Computed values

Formula; Space group; System; Theory; DOS near E_F (about ±0.4 eV) [states/eV per atom]; Strain energy [meV atom⁻¹]; Half-trace of the in-plane stress tensor (compression negative) [GPa]
tetragonal Pd₃La₄O₈; I4/mmm, tetragonal; under biaxial strain of -0.8% in the (001) plane; PBEsol; 0.154; 2.438; -3.376